Computed values

Formula; System; Method; Remark; Length of the shortest Si–N bond at the defect center [Å]
AlN (aluminum nitride); V_{Al}-Si_{Al}, charge state +1, C1 symmetry; RPBE at r2SCAN's lattice; the ground state's spin is unsure; 1.736